Calculated properties

r2SCAN meta-GGA predicts that IrPtCu2 (R-3m) has a permittivity at 633 nm (ε1) of -13 and a permittivity at 633 nm (ε2) of 20.
r2SCAN meta-GGA predicts that the Mössbauer hyperfine parameters of 193Ir in orthorhombic In₂IrY₆ (#38) has an isomer shift against Ir metal (Ir) of 2.35 mm/s.
r2SCAN meta-GGA predicts that rhombohedral Au₄MgSc₂Y (#166) has a unscreened plasma energy of free electrons of 3.87 eV, a least unscreened plasma energy over polarisations of 3.76 eV, a lowest plasmon of 11.97 eV, a plasmonic quality −ε1/ε2 at 633 nm of 0.59, a sunlight absorbed by an opaque piece of 36 % and a daylight through a 10 nm film of 40 %.
r2SCAN meta-GGA gives cubic LiPd₆Pt (#225) an interband ε2 (3 eV) of 8.4 and an interband ε2 (5 eV) of 4.5.